We ran DFT (LDA) on the Cu_i^× defect in 1T-titanium disulphide (27-atom cell) (remark: doubtful) and found that its density of states within about 0.4 eV of the Fermi energy is 0.283 states/eV per atom.